Calculated properties

We ran r2SCAN-D4//ωB97X-D3(BJ) on gaseous CuF(hfac)⁺ (triplet, cation of: fluoro(hexafluoroacetylacetonato)copper) (remark: the singlet is spin-contaminated, so the true gap is probably about twice this; a ground state's spin is unsure) and found that its electronic energy difference (singlet minus triplet) is 0.08 eV.

We ran r2SCAN-D4//ωB97X-D3(BJ) on gaseous Ni(OH)(dmap) (name: (1-dimethylamino-2-propoxo)(hydroxo)nickel) (remark: the singlet is spin-contaminated, so the true gap may differ much) and found that its electronic energy difference (singlet minus triplet) is 0.55 eV.